Calculated properties

Compound; System; Theory; Remark; log10(θ) at adsorption-desorption equilibrium for the intact molecule, 250 °C, reactions ignored
bare cubic TaN(100), distorted; (cyclopentadienyl)trimethoxohafnium adsorbed, 1.54 nm² cell, gas at 10 Pa; transition-state theory on r²SCAN+rVV10; "not checked against measurements; a structure isn't fully relaxed; the ideal slab's distortion is peculiar to this cell"; 0.0